Calculated properties

La3Y2Ga3O12 (space group Ia-3d) | r²SCAN | avg. on-site spring constant k of La: 186 N/m | avg. on-site spring constant k of Y: 265 N/m | avg. on-site spring constant k of Ga: 332 N/m | avg. on-site spring constant k of O: 179 N/m
Ba$_{2}$HfTe$_{2}$S$_{2}$ (space group I4/mmm) | r2SCAN+rVV10 | avg. on-site spring constant k of Ba: 55 N/m | avg. on-site spring constant k of Hf: 159 N/m | avg. on-site spring constant k of Te: 71 N/m | avg. on-site spring constant k of S: 113 N/m
LiBaAs (space group P-6m2) | r2SCAN+rVV10 | avg. on-site spring constant k of Li: 49 N/m | avg. on-site spring constant k of Ba: 60 N/m | avg. on-site spring constant k of As: 68 N/m
Zn$_{3}$In$_{2}$Te$_{6}$ (space group R3) | r2SCAN+rVV10 | avg. on-site spring constant k of Zn: 80 N/m | avg. on-site spring constant k of In: 118 N/m | avg. on-site spring constant k of Te: 108 N/m
BiPtScO$_{6}$ (space group P4$_{2}$nm) | r²SCAN | avg. on-site spring constant k of Bi: 394 N/m | avg. on-site spring constant k of Pt: 655 N/m | avg. on-site spring constant k of Sc: 227 N/m | avg. on-site spring constant k of O: 216 N/m
PtGeSe4 (space group C2/m) | r2SCAN+rVV10 | avg. on-site spring constant k of Pt: 315 N/m | avg. on-site spring constant k of Ge: 143 N/m | avg. on-site spring constant k of Se: 137 N/m
Zr2RuPdBi2 (space group I-42d) | r²SCAN | avg. on-site spring constant k of Zr: 150 N/m | avg. on-site spring constant k of Ru: 182 N/m | avg. on-site spring constant k of Pd: 140 N/m | avg. on-site spring constant k of Bi: 164 N/m
Mg10Si3O14F4 (space group Pnnm) | r²SCAN | avg. on-site spring constant k of Mg: 201 N/m | avg. on-site spring constant k of Si: 621 N/m | avg. on-site spring constant k of O: 276 N/m | avg. on-site spring constant k of F: 149 N/m